First-principles data

crystal  symmetry  system  method  theoretical smallest direct gap [eV]
ordered PbZr0.5Ti0.5O3  Pmm2, #25  +0.5% biaxial strain in the (001) plane  r2SCAN  2.724